Computed values

Formula; Space group; Case; Theory; Density of electronic states g(E) within roughly 0.2 eV on either side of the Fermi level [states/eV per atom]
(10-10) hexagonal Pd2Sn surface; P-62m; 6.4 Å film; r2SCAN+SOC; 0.275